{"compound": "amorphous In-Ga-Zn oxide (In:Ga:Zn = 1:3:2)", "system": "O vacancy (charge +1; the missing O was bonded to 2 Ga and 1 Zn; nearest metals Ga at 1.6 Å, Zn at 1.9 Å, Ga at 2.5 Å, Ga at 3.0 Å and In at 3.5 Å)", "method": "DFT (r2SCAN)", "remark": "not checked against measurements; a learned potential made the glass; it may ionize in a larger cell; this form is never the stable one in HSE06", "standard deviation σ of the entire In, Ga and H hyperfine pattern in ESR [mT]": 111.8, "rms width of the whole ESR spectrum from In, Ga and H hyperfine coupling with the dominant nucleus omitted [mT]": 41.3, "spin participation ratio (as a fraction of a cell of about 170 atoms)": 0.035}